Simulation summary

According to CCSD(T)//ωB97X-D3(BJ), the ZrCl3⁺ + NSi2H6 + 2e⁻ channel in electron ionization of gas-phase ZrCl3(NSi2H6) (remark: not checked against measurements) has an Eth (thermochemical, 0 K) of 12.64 eV. According to r2SCAN-D4//ωB97X-D3(BJ), the gas-phase ion-pair formation e⁻ + ZrCl(NMe2) → ZrCl⁻ + NMe2⁺ (rearranged) + e⁻ (remark: not checked against measurements; a ground state's spin is unsure) has an Eth (thermochemical, 0 K) of 8.92 eV. At the CCSD(T)//ωB97X-D3(BJ) level, the gas-phase ion-pair formation e⁻ + GeCl(NMe2) → GeCl⁻ + NMe2⁺ (rearranged) + e⁻ (remark: not checked against measurements) shows an Eth (thermochemical, 0 K) of 7.86 eV. According to CCSD(T)//ωB97X-D3(BJ), dissociative ionization of gaseous Fe(CO)(NO)2 by electron impact to give Fe(CO)(NO) + NO⁺ + 2 e⁻ (remark: not checked against measurements) has an Eth (thermochemical, 0 K) of 11.19 eV. According to PBE0-D3(BJ)//ωB97X-D3(BJ), gas-phase dissociative attachment (e + SbH2(NiPr2) → NiPr2⁻ + SbH2) (remark: not checked against measurements) has an Eth (thermochemical, 0 K) of 1.24 eV. According to PBE0-D3(BJ)//ωB97X-D3(BJ), the gas-phase ion-pair formation e⁻ + W(CO)5(PMe3) → W(CO)5⁻ + PMe3⁺ + e⁻ (remark: not checked against measurements) has an Eth (thermochemical, 0 K) of 7.70 eV. At the PBE0-D3(BJ)//ωB97X-D3(BJ) level, the gas-phase dissociative ionization e⁻ + Se(tBu)2 → Se(tBu) + tBu⁺ + 2 e⁻ (remark: not checked against measurements) shows an Eth (thermochemical, 0 K) of 8.98 eV. According to CCSD(T)//ωB97X-D3(BJ), the gas-phase dissociative ionization e⁻ + NbFCl4 → NbFCl3⁺ + Cl + 2 e⁻ (remark: not checked against measurements; some of this molecule's thresholds have a large triples correction) has an Eth (thermochemical, 0 K) of 10.93 eV. At the B2GP-PLYP-D3(BJ)//ωB97X-D3(BJ) level, the gas-phase reaction e + Fe(OAc)3 → Fe(OAc)2⁻ + OAc (dissociative attachment, rearranged anion) (remark: not checked against measurements; spin-contaminated) shows an Eth (thermochemical, 0 K) of 2.06 eV. At the CCSD(T)//ωB97X-D3(BJ) level, the gas-phase dissociative ionization e⁻ + VEtCl3 → VCl3 + C2H5⁺ + 2 e⁻ (remark: not checked against measurements; some of this molecule's thresholds have a large triples correction) shows an Eth (thermochemical, 0 K) of 9.99 eV. According to CCSD(T)//ωB97X-D3(BJ), the gas-phase ion-pair formation e⁻ + SiCl3(OiPr) → SiCl3⁻ + OiPr⁺ (rearranged) + e⁻ (remark: not checked against measurements) has an Eth (thermochemical, 0 K) of 7.98 eV. At the r2SCAN-D4//ωB97X-D3(BJ) level, the gas-phase dissociative ionization e⁻ + NiMe2(cod) → NiMe2 + cod⁺ + 2 e⁻ (cod: 1,5-cyclooctadiene) (remark: not checked against measurements; a ground state's spin is unsure) shows an Eth (thermochemical, 0 K) of 10.38 eV. According to r2SCAN-D4//ωB97X-D3(BJ), the gas-phase dissociative electron attachment e⁻ + CoH(iPr-amd) → Co(iPr-amd)⁻ + H (iPr-amd: N,N'-diisopropylacetamidinato) (remark: not checked against measurements; a ground state's spin is unsure) has an Eth (thermochemical, 0 K) of 2.40 eV. At the B2GP-PLYP-D3(BJ)//ωB97X-D3(BJ) level, the gas-phase dissociative ionization e⁻ + VCl3(OtBu) → VCl3 + OtBu⁺ (rearranged) + 2 e⁻ (remark: not checked against measurements) shows an Eth (thermochemical, 0 K) of 9.67 eV. According to ωB97M-V//ωB97X-D3(BJ), the gas-phase ion-pair formation e⁻ + SnMe3(NiPr2) → SnMe3⁻ + NiPr2⁺ (rearranged) + e⁻ (remark: not checked against measurements) has an Eth (thermochemical, 0 K) of 5.72 eV. At the CCSD(T)//ωB97X-D3(BJ) level, the gas-phase dissociative electron attachment e⁻ + GeMe2(CF3) → GeMe(CF3)⁻ + CH3 (remark: not checked against measurements) shows an Eth (thermochemical, 0 K) of 0.64 eV. According to CCSD(T)//ωB97X-D3(BJ), the gas-phase dissociative electron attachment e⁻ + Y(NHMe)3 → Y(NHMe)2 + NHMe⁻ (remark: not checked against measurements) has an Eth (thermochemical, 0 K) of 3.38 eV. At the r2SCAN-D4//ωB97X-D3(BJ) level, the gas-phase ion-pair formation e⁻ + Zr(SiH3)(NMe2)3 → Zr(SiH3)(NMe2)2⁻ + NMe2⁺ (rearranged) + e⁻ (remark: not checked against measurements) shows an Eth (thermochemical, 0 K) of 9.14 eV. At the PBE0-D3(BJ)//ωB97X-D3(BJ) level, the gas-phase dissociative ionization e⁻ + MnCp(CO)2(NH3) → Mn(CO)2(NH3)⁺ + Cp + 2 e⁻ (remark: not checked against measurements) shows an Eth (thermochemical, 0 K) of 9.20 eV. At the PBE0-D3(BJ)//ωB97X-D3(BJ) level, the gas-phase dissociative ionization e⁻ + P(NEtMe)2(OH) → P(NEtMe)(OH)⁺ + NEtMe + 2 e⁻ (remark: not checked against measurements) shows an Eth (thermochemical, 0 K) of 8.82 eV. According to PBE0-D3(BJ)//ωB97X-D3(BJ), the gas-phase dissociative electron attachment e⁻ + Hf(SiH3)(NMe2)3 → Hf(SiH3)(NMe2)2⁻ + NMe2 (remark: not checked against measurements; a ground state's spin is unsure) has an Eth (thermochemical, 0 K) of 3.85 eV. At the B2GP-PLYP-D3(BJ)//ωB97X-D3(BJ) level, dissociative ionization of gaseous Cr(CO)4(N2) by electron impact to give Cr(CO)3(N2) + CO⁺ + 2 e⁻ (remark: this method's mean absolute error is over its lab check's limit) shows an Eth (thermochemical, 0 K) of 15.81 eV. According to r2SCAN-D4//ωB97X-D3(BJ), the gas-phase ion-pair formation e⁻ + CrO2(NEtMe)2 → CrO(NEtMe)2⁺ + O⁻ + e⁻ (remark: not checked against measurements; the double hybrid and the other functionals disagree) has an Eth (thermochemical, 0 K) of 10.85 eV. At the r2SCAN-D4//ωB97X-D3(BJ) level, the gas-phase dissociative electron attachment e⁻ + TeH(OtBu) → Te(OtBu)⁻ + H (remark: not checked against measurements) shows an Eth (thermochemical, 0 K) of 0.78 eV. At the PBE0-D3(BJ)//ωB97X-D3(BJ) level, the gas-phase dissociative electron attachment e⁻ + MnEt(CO)4 → Mn(CO)4 + C2H5⁻ (remark: not checked against measurements; the double hybrid and the other functionals disagree; a ground state's spin is unsure) shows an Eth (thermochemical, 0 K) of 2.78 eV. According to ωB97M-V//ωB97X-D3(BJ), the gas-phase dissociative ionization e⁻ + CoCp(CO)(NMe3) → CoCp(NMe3) + CO⁺ + 2 e⁻ (remark: not checked against measurements; the double hybrid and the other functionals disagree; a ground state's spin is unsure) has an Eth (thermochemical, 0 K) of 15.25 eV. At the CCSD(T)//ωB97X-D3(BJ) level, the gas-phase dissociative ionization e⁻ + GeCl3(NMe2) → GeCl3 + NMe2⁺ (rearranged) + 2 e⁻ (remark: not checked against measurements) shows an Eth (thermochemical, 0 K) of 8.99 eV. According to r2SCAN-D4//ωB97X-D3(BJ), the gas-phase dissociative ionization e⁻ + Co(CO)2(NO)(PMe3) → Co(CO)2(NO)⁺ + PMe3 + 2 e⁻ (remark: not checked against measurements) has an Eth (thermochemical, 0 K) of 10.31 eV. At the B2GP-PLYP-D3(BJ)//ωB97X-D3(BJ) level, the gas-phase ion-pair formation e⁻ + Y(NMe2)2(OH) → Y(NMe2)2⁺ + OH⁻ + e⁻ (remark: not checked against measurements) shows an Eth (thermochemical, 0 K) of 8.79 eV. According to ωB97M-V//ωB97X-D3(BJ), the gas-phase dissociative ionization e⁻ + AlMe2(hmds) → AlMe(hmds)⁺ (rearranged) + CH3 + 2 e⁻ (hmds: bis(trimethylsilyl)amido) (remark: not checked against measurements) has an Eth (thermochemical, 0 K) of 8.92 eV. At the PBE0-D3(BJ)//ωB97X-D3(BJ) level, the gas-phase dissociative ionization e⁻ + Hf(OMe)4(thf) → Hf(OMe)3(thf) + OCH3⁺ (rearranged) + 2 e⁻ (thf: tetrahydrofuran) (remark: not checked against measurements) shows an Eth (thermochemical, 0 K) of 12.21 eV. According to CCSD(T)//ωB97X-D3(BJ), the gas-phase dissociative ionization e⁻ + SiF3(NEt2) → SiF2(NEt2)⁺ + F + 2 e⁻ (remark: not checked against measurements) has an Eth (thermochemical, 0 K) of 13.94 eV.